clean (110) facet of W, reaction HfCp(NMe2)3 → Hf(C5H5)(NMe2)2* + NMe2* (HfCp(NMe2)3 = (cyclopentadienyl)tris(dimethylamido)hafnium) at a full inhibitor layer of HCOOH (bound by HCOOH → CHO2* + ½ H2; 7.4 per nm²), less one molecule per cell,, 1.48 nm² cell, gas at 10 Pa by transition-state theory on r2SCAN+rVV10 (remark: not checked against measurements; from a constrained structure, not a true saddle; the final products' energy is unknown; the inhibitors move aside, over an unknown barrier; with estimated vibrations) -> log10(r_net / s⁻¹) per site at 150 °C, competing reactions neglected -38.8, log10(r_net / s⁻¹) per site at 250 °C, competing reactions neglected -32.7, log10(r_net / s⁻¹) per site at 350 °C, competing reactions neglected -28.6
gas-phase dissociation Hf(NHMe)(OMe)3⁻ → Hf(NHMe)(OMe)2⁻ + OCH3 by ωB97M-V//ωB97X-D3(BJ) (remark: not checked against measurements; the ion is at best metastable) -> dissociation energy at 0 K 4.20 eV
amorphous 1:3:6 indium-gallium-zinc oxide, Zn atom (bonded to 4 O; 3.81 Å from the defect) at an O vacancy (charge 0; the missing O was bonded to 1 Ga and 2 Zn; nearest metals Ga at 1.5 Å, Zn at 1.6 Å, Zn at 2.6 Å, Ga at 2.9 Å and Zn at 3.7 Å) by DFT (r2SCAN) (remark: such values missed their lab check; a learned potential made the glass; includes a lasting rearrangement of the glass) -> ⁶⁷Zn quadrupolar coupling constant C_Q 16.9 MHz, quadrupolar asymmetry parameter ηQ 0.49
a free-standing (001) film of 4 cation layers cut from α-PbO2-type (Pbcn) SnO2, indexed on a 4.7 × 5.7 × 5.2 Å cell, bare by r2SCAN+rVV10 (remark: this method missed its lab check; it may have no barrier to the lower form; only metastable) -> bulk-referenced out-of-plane strain between cation planes 1 and 2 (labeled from the higher-vacuum-level side) -1.0 %, bulk-referenced out-of-plane strain between cation planes 2 and 3 (labeled from the higher-vacuum-level side) 2.1 %, bulk-referenced out-of-plane strain between cation planes 3 and 4 (labeled from the higher-vacuum-level side) 0.3 %
clean TiN(100), RuO4 adsorbed on a full inhibitor layer of thiophene (bound by thiophene → C4H3S* + ½ H2; 3.9 per nm²), less one molecule per cell,, 1.78 nm² cell by rev-vdW-DF2//r2SCAN+rVV10 (remark: not checked against measurements; its electronic state is in doubt) -> molecular ΔE_ads (negative for binding) -3.99 eV
H-terminated Si(001)-(2×1) except at the reaction site, reaction Cl* + H* → HCl(g) (recombinative desorption) at the two atoms of one dimer (Si-Cl and Sn-H), 2.36 nm² cell by r2SCAN+rVV10 -> d(Cl–H) at the TS (bond formed) 1.39 Å, d(Sn–H) at the TS (bond cleaved) 2.39 Å, d(Si–Cl) at the TS (bond cleaved) 2.49 Å, lower bound on the imaginary vibrational wavenumber of the transition state 97 cm-1
monoclinic (P21/c) HfO2 with Al on 6.25% and Si on 3.12% of cation sites and compensating vacancies on 1.56% of O sites, stress-free, one quasi-random Hf29Al2SiO63 cell by DFT-PBEsol (remark: not checked against measurements) -> shortest edge length of the pseudo-cubic unit cell 5.088 Å, intermediate edge length of the pseudocubic cell 5.122 Å, longest pseudocubic lattice parameter 5.285 Å
amorphous 3:1:2 indium-gallium-zinc oxide, O atom (neighbours Zn at 2.03 Å (which has 4 O), In at 2.12 Å (6 O), In at 2.14 Å (5 O), Zn at 2.23 Å (4 O); 3.64 Å from the defect) at an O vacancy holding two H (charge 0; as two H on metals; the missing O was bonded to 2 In, 1 Ga and 1 Zn; nearest metals In at 2.1 Å, In at 2.1 Å, Ga at 2.3 Å, Zn at 2.8 Å and Ga at 3.3 Å) by HSE06 on r2SCAN geometries (remark: such values missed their lab check; a learned potential made the glass; includes a lasting rearrangement of the glass) -> NQCC C_Q for ¹⁷O 2.73 MHz, quadrupolar asymmetry parameter ηQ 0.49
H on S's site in free-standing monolayer 2H-MoS2 by hybrid DFT (HSE06) (remark: a lower bound, as the guest's own compounds aren't counted; not checked against measurements) -> defect formation energy in the neutral charge state, Mo-rich limit, H2 gas as the H reservoir 1.08 eV, defect formation energy in the neutral charge state, S-rich limit, H2 gas as the H reservoir 2.54 eV
aqueous reaction of water with the SiO2 model cluster Si(OH)3-OSiH3 that breaks the Si–O bond, 3 further explicit waters, in pure water, an alternative to the lowest path found, associative path by LC-ωPBE-D3(BJ)/SMD//B3LYP-D4 (remark: this method missed its lab check) -> ΔG‡ at 25 °C (maximum rise in G from the reactants or any prior minimum) 84.4 kJ/mol
gaseous ZrH2⁻, doublet, anion of: zirconium dihydride by ωB97X-D3(BJ) -> ω_harm (mode 1 of 3, numbered by increasing wavenumber) 404 cm-1, ω_harm (mode 2 of 3, numbered by increasing wavenumber) 1355 cm-1, ω_harm (mode 3 of 3, numbered by increasing wavenumber) 1433 cm-1
F on O's site in amorphous In-Zn oxide (In:Zn = 1:3), mean over 5 sites with 1 In + 2 Zn around the defect's anion, Fermi level at the conduction band minimum, against ½F2 and ½O2 by hybrid DFT (HSE06) (remark: a learned potential made the glass; not checked against measurements; some sites trap no further electrons) -> energy required to form the defect in charge state +1 -1.16 eV
breakdown of Al(C2H5)Cl already adsorbed on Al/Rh-terminated RhAl(110) into AlCl* and C2H5* by rev-vdW-DF2 -> Al–C distance in the transition state, breaking bond 2.59 Å, absolute value of the transition-state imaginary frequency, frozen slab 152 cm-1, Q_ads^TS (Bader, net) 0.31 e, ΔE_ZPE‡ for the forward reaction -0.05 eV
4H-silicon carbide, pair made of hydrogen in an interstitial position and a carbon antisite on the silicon site, 4H polytype, charge 0, spin 1/2, on the hexagonal site of Si, about Cs symmetry, nucleus: C with 1 C at 1.57 Å and 3 Si at 1.91 to 2.00 Å, 1.57 Å from the atom with the most spin by r2SCAN on HSE06 geometries -> spin density integrated over the atom's Voronoi cell -0.004 electrons
surface-bound SiCl3OH on silicon-terminated Mo3Si(110) by r2SCAN+rVV10//rev-vdW-DF2 (remark: the same calculation in rev-vdW-DF2 missed its lab check on binding energies) -> Gibbs free energy change on adsorption (harmonic) at 200 °C and 10 Pa 0.64 eV, Gibbs free energy change on adsorption (harmonic) at 300 °C and 10 Pa 0.90 eV, Gibbs free energy change on adsorption (harmonic) at 400 °C and 10 Pa 1.16 eV
gas-phase dissociative electron attachment e⁻ + GeCl3(OSiMe3) → GeCl3 + OSiMe3⁻ by ωB97M-V//ωB97X-D3(BJ) (remark: not checked against measurements) -> 0 K thermochemical threshold energy 1.50 eV
monoclinic zirconium dioxide [P2_1/c], magnesium incorporated on the zirconium sublattice by DFT (r2SCAN) (remark: this charge state isn't settled) -> Bader charge of the Mg atom in charge state +1 1.77 e
gas-phase dissociative electron attachment e⁻ + AsH2(OMe) → AsH(OMe) + H⁻ by ωB97M-V//ωB97X-D3(BJ) (remark: not checked against measurements) -> 0 K thermochemical threshold energy 2.18 eV
unsaturated bond on a C atom bonded to three Si atoms, close to the interface of SiO2 on 4H-SiC(11-20), 0.9 Å into the 4H-SiC from interface 2 by hybrid DFT (HSE06) (remark: one site in one model; this method failed its lab check) -> (0/-1) charge transition level above the VBM of 4H-SiC 1.94 eV
Si(110), with one H on each top Si atom, after replacing 7.2 H per nm² by Br, removal of one surface atom as SiBr4(g), 1.25 nm² cell by HSE06//r2SCAN+rVV10 (remark: not checked against measurements; a rebuilt layer, which a real surface needn't reach; an upper bound) -> removal energy at the easiest site found, with any ligands taken from the surface 4.47 eV
wurtzite-type Al0.75Y0.25N(0001) capacitor with N-terminated TaN(111) electrodes at zero bias, 8 cation planes thick, ordered alloy with zigzag chains of the rarer cation, rock-salt TaN strained to fit the film, abrupt single-domain model by RPBE on r2SCAN+rVV10 geometries (remark: the same calculation in r2SCAN+rVV10 missed its lab check; the electrode is strained by up to 7.8%; an electrode reconstructed; includes any change in the interface's bonding) -> ΔφBn on switching P from pointing toward the electrode to pointing away from it -0.26 eV
m-Hf0.5Zr0.5O2 (111) slab in vacuum (P21/c, 5 cation layers), Hf and Zr in alternate planes, in-plane lattice relaxed, with areas as cut, bare by r2SCAN+rVV10 (remark: not checked against measurements; the k-mesh can miss a band edge) -> bulk-referenced electron affinity (average of the two surfaces) 2.99 eV
P21/c monoclinic phase of HfO2 with Er dopants at 12.5% of cation sites and charge-neutralizing O vacancies at 3.12% of sites, stress-free, one quasi-random Hf28Er4O62 cell by DFT-PBEsol (remark: not checked against measurements) -> average high-frequency dielectric constant ε∞ 4.82
PhSH adsorbed on Ru(0001), with a quarter layer of O in hcp hollows (2×2), coverage 0.99 per nm², reacted: split into C6H5S (on O and Ru) and H (on Ru), 1 S-H bond opened by vdW-DF2 (remark: not checked against measurements; other products may be lower) -> reactive adsorption energy E_ads vs. gas-phase adsorbate (more negative = stronger binding) -0.13 eV